{"formula": "Ru(CO)4 adsorbed on Ru(0001) precovered with 7.9 CO per nm²", "case": "1.02 nm² cell", "xc": "rev-vdW-DF2", "remark": "this method missed its lab check on clean surfaces; a ligand is bound by another atom than usual; an adsorbed state may be short-lived; it may split as it lands", "ΔE_ads relative to the clean surface (positive = weaker adsorption) [eV]": 0.67}
{"formula": "Zn(C₂H₅)₂ on the (110) surface of molybdenum precovered with 5.3 iodine atoms per nm²", "case": "surface cell area 1.12 nm²", "xc": "rev-vdW-DF2", "remark": "this method missed its lab check on clean surfaces; an adsorbed state may be short-lived; it may split as it lands", "ΔE_ads relative to the clean surface (positive = weaker adsorption) [eV]": 0.80}